First-principles data

With HSE, we obtain for a C self-interstitial adjacent to an interstitial N atom in 4H-silicon carbide (No. 186) (in its lowest form at each charge) (remark: not checked against measurements) a change in defect formation energy at -1.5% volumetric strain under hydrostatic deformation, charge state +1, Fermi level at the VBM of 407 meV, a change in defect formation energy at +1.5% volumetric strain under hydrostatic deformation, charge state +1, Fermi level at the VBM of -393 meV, an E_form(ε_biax = -2%) − E_form(ε_biax = 0), (001) plane, q = +1, EF = EV of 1524 meV, an E_form(ε_biax = +2%) − E_form(ε_biax = 0), (001) plane, q = +1, EF = EV of -1265 meV, a strain-induced shift in formation energy for the lowest-energy defect orientation, uniaxial stress along [100], -1% strain, q = +1, EF = E_VBM of 56 meV and a strain-induced shift in formation energy for the lowest-energy defect orientation, uniaxial stress along [100], +1% strain, q = +1, EF = E_VBM of -383 meV.